| crystal | space group | method | average distance from Pt to its 11 nearest neighbors [Å] |
|---|---|---|---|
| Pd₈Ni₃Pt | P1 | DFT-PBEsol | 2.648 |